Computed values

Task: estimate the r²SCAN result for Ba4Cu2Si21 (space group Ama2).
Answer: net magnetic moment μ 0.00 μB per atom